BaNd2CoS5 (space group I4/mcm)
functional: r2SCAN meta-GGA
electron density of states mass: 2.1 m_e
effective density of conduction states at 300 K: 7.7e+19 per cm³
distance to the next conduction band of its spin: 0.41 eV
hole mass: 1.7 m_e
hole density of states mass: 3.5 m_e
effective density of valence states at 300 K: 1.6e+20 per cm³

Sc6Zn2Al (space group Immm)
functional: r2SCAN meta-GGA
states at the Fermi level: 0.89 per eV per atom